According to GGA-PBE, Tl₃SbS₄ (space group No. 217) has a hole conductivity effective mass (directional harmonic mean) of 0.707 m₀.

At the rev-vdW-DF2 level, Hf₄TeSe₆S (space group No. 156) shows a hole conductivity effective mass (directional harmonic mean) of 0.249 m₀ and a mixing enthalpy with respect to P-3m1 Hf₂Se₃S and P-3m1 Hf₂TeSe₃ of 0.332 meV per atom.

At the DFT-LDA level, a sheet of Sn2S3Se (space group Cm) (2 layers) shows a hole conductivity effective mass (directional harmonic mean) of 0.438 m₀.

At the r2SCAN+D3(BJ) level, a sheet of ScHO2 (space group Cmc21) (2 layers) shows a hole conductivity effective mass (directional harmonic mean) of 0.746 m₀.

At the r²SCAN level, InAlO₃ (space group No. 155) (remark: doubtful) shows a hole conductivity effective mass (directional harmonic mean) of 1.745 m₀.

At the DFT-LDA level, Cs2NbSbO6 (space group Fm-3m) (remark: doubtful) shows a hole conductivity effective mass (directional harmonic mean) of 0.859 m₀.

According to PBE+D3(BJ), a sheet of InGaSeTe (space group R3m) (1 layer) has a hole conductivity effective mass (directional harmonic mean) of 0.203 m₀.

According to PBE+D3(BJ), a 2D sheet of InSbSTe₂ (space group No. 160) (layer count 1) (remark: doubtful: the gap is so narrow that the bands may be inverted) has a hole conductivity effective mass (directional harmonic mean) of 0.350 m₀.

According to GGA-PBEsol, Zn₆AsP₂Br₃ (space group No. 3) has a hole conductivity effective mass (directional harmonic mean) of 0.285 m₀.

According to rev-vdW-DF2, ZrSSe (space group No. 12) has a hole conductivity effective mass (directional harmonic mean) of 0.368 m₀.

At the rSCAN level, Na₂Zn₃Te₄ (space group No. 215) shows a hole conductivity effective mass (directional harmonic mean) of 0.306 m₀.

According to DFT-LDA, MoSTe (space group No. 8) has a hole conductivity effective mass (directional harmonic mean) of 1.127 m₀.